Calculated properties

HgPb2F6 (space group Immm, no. 71), (1 0 0)-oriented surface, 8.2 Å film by PET-MAD-S 1.6 (machine-learned potential) → surface energy σ 0.32 J/m^2